First-principles data

- MgPb₂SnTe₄ (R3m): DFT-PBEsol m_e* 0.15 m_e
- LaCuF4 (P4/mmm): DFT-HSE06 m_e* 0.56 m_e
- Ca₂LaNbO₆ (P2₁/c), uniaxial [001] strain of -1%: DFT-r2SCAN m_e* 1.17 m_e
- In₂O₇Si₂ (Fd3̄m), at 15 GPa: SCAN+rVV10 m_e* 0.32 m_e
- Al₃As₆Ga₂In (P3m1), uniaxial [112̄0] strain of +1.6%: DFT-PBEsol m_e* 0.09 m_e
- KO₈Se₂V (C2/m): DFT-r2SCAN (remark: doubtful) m_e* 3.18 m_e
- Be₂S₃Te₂Zn₃ (R3m), sheared by +3.6% between the [0001] and [11̄00] axes: DFT-r2SCAN m_e* 0.24 m_e
- Br₂Cl₂Rb₂Zn (I4/mmm): DFT-PBEsol m_e* 0.46 m_e
- AgO₂Rb₅Se (P4/mmm): DFT-r2SCAN m_e* 0.58 m_e
- K2NiF4-type Ca₂GeO₄ (I4/mmm), (001) biaxial strain, ε = -0.75%: revTPSS m_e* 0.40 m_e
- CdCu₂S₂Se₂Si (Fmm2): DFT-HSE06 m_e* 0.19 m_e
- GeLiRhTi (F4̄3m): DFT (LDA) m_e* 0.75 m_e
- 4H-SZn, sheared by +1.8% between the [0001] and [11̄00] axes: GLLB-SC m_e* 0.20 m_e; vs experiment: unstrained SZn (hexagonal (C6v)): electron mass = 0.28 m_e (single crystal)
- C16H16N2Se4 (P-1): DFT-r2SCAN m_e* 2.13 m_e
- C₄H₁₀Cl₂N₁₀Zn (C2/c), at 8 GPa: DFT-HSE06 (remark: doubtful) m_e* 5.16 m_e
- C₂₈H₁₄O₆ (P2₁/c), at 4 GPa: HSE06+D3(BJ) m_e* 1.73 m_e